crystal; space group; functional; ΘD (elastic) [K]; experimental value
Mo5B6; Cmmm, orthorhombic; PBEsol; 760.6; -
fcc cobalt metal; -; LDA; 547.4; Debye temperature 410 K (cubic)